formula, symmetry, case, functional, result
monoclinic Au1 Nb4 P2 S20(100) slab, "C2/c, No. 15", "outermost layer 3 S, subsurface S", r²SCAN+rVV10, outer atoms move out from slab middle (S) 0.02 Å
monoclinic Hf5 N6 Ti1(001) slab, "C2/m, No. 12", "outermost layer a half-occupied layer of Hf2Ti, subsurface 3 N", DFT-r2SCAN, outer atoms move out from slab middle (Hf) -0.16 Å; outer atoms move out from slab middle (Ti) -0.39 Å
monoclinic Al3 Si2 Tm2(010) slab, "C2/m, No. 12", "outermost layer Al3 Si2 Tm2, subsurface Al3 Si2 Tm2", DFT-r2SCAN, outer atoms move out from slab middle (Si) 0.16 Å; outer atoms move out from slab middle (Tm) 0.01 Å
monoclinic Pt1 S3 Se2 Y6(100) slab, "C2/m, No. 12", "outermost layer Y2SeS, subsurface Y2PtS", DFT-r2SCAN, outer atoms move out from slab middle (Y) -0.15 Å; outer atoms move out from slab middle (Se) 0.23 Å; outer atoms move out from slab middle (S) 0.07 Å
orthorhombic Ba1 F4 O1 Ti1(010) slab, "Pbcm, No. 57", "outermost layer 3 F, subsurface Ba", DFT-r2SCAN, outer atoms move out from slab middle (F) -0.02 Å
CrF5, Pbcm, "(100) surface, ending in F over F and Cr", r²SCAN+U+rVV10, outer atoms move out from slab middle (F) 0.00 Å
cubic N4 Ta2 Zn1(110) slab, "Fd-3m, No. 227", "outermost layer a half-occupied layer of Ta, subsurface N", DFT-r2SCAN, outer atoms move out from slab middle (Ta) -0.18 Å
orthorhombic Ga2 Pt1 Sc1(001) slab, "Cmcm, No. 63", "outermost layer Ga, subsurface ScPt", DFT-r2SCAN, outer atoms move out from slab middle (Ga) -0.06 Å